Simulation summary

HSE06 hybrid DFT run on orthorhombic ordered CdS₀.₅Se₀.₅ (space group Pmmn), Se_S[0] center, 32-site supercell, all Δμ = 0 relative to the elemental phases finished: formation energy = 0.10 eV
r2SCAN+rVV10 run on monoclinic GaMoO₃ (110) (space group C2/c), slab thickness = 13.4 Å (remark: not the ground state) finished: net magnetization = 0.40 Bohr magnetons per atom
GGA-PBEsol run on monoclinic Ga₆PSb₄As (space group C2) finished: longitudinal wave speed cL in a polycrystal = 4.406 km s⁻¹, polycrystalline shear wave velocity = 2.554 km s⁻¹, θD from elastic constants = 285.1 K
HSE06 hybrid DFT run on WRh3 (space group Pm-3m) finished: electronic DOS in a window of about ±0.2 eV centered on the Fermi energy = 0.522 states/eV per atom, mean carrier speed at the Fermi energy = 4.961 10⁵ m/s
r2SCAN meta-GGA run on Bi₂InPd₆, (101̄0)-oriented film, film thickness ~13 Å, plane indexed on the ordered lattice, Ag replacing the outermost Pd atoms finished: electron work function = 4.24 eV
HSE12s run on trigonal ZnBeTe₂ (space group P3m1) finished: theoretical Eg^dir = 2.808 eV, directionally averaged hole effective mass (harmonic mean) = 0.332 m_0
PET-OMat-S (machine-learned potential) run on CaRh3Sn2 (space group P6mm), Ta substituting for Ca, 1 in 6 finished: energy of substitution = 1.76 eV
r2SCAN meta-GGA run on BiTaO4 (space group P-1), Ga substituting for Bi (site 1 of 2), 1 in 4 finished: energy of substitution = -0.79 eV